Computed values

* Pb5SnO6 (Pm), sheet, 1 layer: PBE0@PBE theoretical smallest direct gap 3.888 eV
* gray tin (Sn), (111) slab, d_slab = 7.5 Å, hydrogen termination: DFT (PBEsol) theoretical smallest direct gap 0.289 eV; vs expt.: bulk Sn (α, Fd-3m): band gap 0.0 eV (0 K)
* (100)-oriented PdP₂ surface (C2/c, monoclinic), film 5.9 angstroms in thickness: DFT (r2SCAN) theoretical smallest direct gap 0.289 eV
* (112̄0)-oriented ordered Mg₀.₇₅Zn₀.₂₅O surface (R3̄m, rhombohedral), film 4.5 angstroms in thickness: PBE+D3(BJ) theoretical smallest direct gap 0.600 eV
* BiSbSeTe₂ (P2/m, monoclinic), nanosheet, layer count 2: hybrid DFT (HSE06) theoretical smallest direct gap 0.861 eV
* SrCaBr4 (R-3m), (11-20) surface, 7.8 Å film: HSE06@PBE theoretical smallest direct gap 4.555 eV
* chalcopyrite ZnGeP2 (I-42d), (110) surface, 5.8 Å film: HSE03 theoretical smallest direct gap 0.844 eV; vs expt.: bulk ZnGeP2 (chalcopyrite, I-42d): smallest direct gap 2.37 eV (298 K)
* Sr2ZnWO6 (P21/c): DFT (PBE) theoretical smallest direct gap 3.251 eV
* (112̄0)-oriented PbSnSSe surface (R3m, rhombohedral), film 8.4 angstroms in thickness: PBE0@PBE theoretical smallest direct gap 2.159 eV
* (100)-oriented YSc₂InN₄ surface (I4̄m2, tetragonal), film 9.3 angstroms in thickness: DFT (PBEsol) theoretical smallest direct gap 0.983 eV
* Al2Ga2P2AsSb (Cm), (010) surface, 10.0 Å film: DFT (PBEsol) theoretical smallest direct gap 0.929 eV
* ordered SnS₁.₇₅Se₀.₂₅ (Cm, monoclinic), nanosheet, layer count 2: HSE06@PBE theoretical smallest direct gap 1.869 eV